Calculated properties

An In atom (bonded to 5 O at 2.07 to 2.15 Å) in In-Zn-O in the amorphous phase (In:Zn at. ratio 1:5) (pristine, quenched model 2) was studied in LAK on r²SCAN geometries (remark: such values missed their lab check, which had only other elements; a learned potential made the glass), where its quadrupole coupling C_Q of ¹¹⁵In equals 118 MHz. Within HSE06 on r²SCAN geometries, an In atom (bonded to 4 O and 1 H; to 5 O without the defect; 2.07 Å from the defect) at an O vacancy holding two H (charge +2; as one H on metal and a hydroxyl; the missing O was bonded to 1 In, 1 Ga and 1 Zn; nearest metals Ga at 1.8 Å, In at 2.1 Å, Zn at 2.6 Å, Ga at 3.1 Å and Zn at 3.8 Å) in underdense amorphous InGaZnO4 of density 4.75 g/cm³ (remark: such values missed their lab check, which had only other elements; a learned potential made the glass) is found to have a quadrupole coupling C_Q of ¹¹⁵In of 191 MHz.